Calculated properties

Within r²SCAN, TbBeGeH (No. 129) (remark: 4f moments left out) is found to have a magnetization M of 0.0 μB/atom. Within HSE, Ba2InHO3 (P4/nmm) is found to have a magnetization M of 0.0 μB/atom. Within r²SCAN, Sc6AlB10S2 (No. 187) is found to have a theoretical bandgap energy of 0.0 eV. Tl2Ca2Pb2Mg3Ge4S16 (No. 122) (temperature: 300) was studied in r²SCAN, where its c-axis lattice thermal conductivity at room temperature from the Boltzmann transport equation with r2SCAN equals 0.45 W/m·K. ZrNb2C3 (No. 194) was studied in isotropic Eliashberg theory in r2SCAN, where its isotropic Eliashberg Tc equals 5.3 K. Nb2Ru6B (No. 225) (spin-orbit: if heavy) was studied in r2SCAN with the coupling to phonons, where its Sommerfeld coefficient γ (r2SCAN, SOC-corrected where applicable) equals 19.49 mJ/(mol K²). InAs2Se2 (R-3m) was studied in rev-vdW-DF2, where its formation energy from the elements equals -0.2 eV atom⁻¹. Al9PbBi2Sb7Te (No. 160) was studied in r²SCAN, where its bulk modulus K equals 51 GPa. MgGeN2 (No. 26) was studied in r²SCAN, where its magnetization M equals 0.0 μB/atom. Within r2SCAN+rVV10, Tl5SrTiVS8 (No. 4) is found to have a rigidity modulus of 10 GPa and a tensile modulus of 26 GPa. RbCrV3O8 (No. 8) was studied in r2SCAN+U (remark: the magnetic order is undecided), where its maximum local magnetic moment equals 2.39 μ_B, its μ0M equals 0.48 T and its energy of the lowest non-ferromagnetic order relative to the ferromagnetic state equals 1 meV per magnetic atom. Within r²SCAN, the (01-11) surface of ThAl4C4 (P-3m1) is found to have a specific surface energy of 1.2 J m-2. The (12-31) surface of V4S7 (P-3) was studied in r²SCAN, where its specific surface energy equals 0.5 J m-2. LiPd3H4 (No. 55) was studied in anisotropic Eliashberg theory in PBEsol, where its anisotropic Eliashberg Tc equals 11.9 K. Within r²SCAN, a (100) slab of Mo4SiO8 (No. 216) is found to have an ionization energy of 3.4 eV. A (110) slab of P4O6Se (No. 14) was studied in r2SCAN+rVV10, where its specific surface energy equals 0.1 J m-2.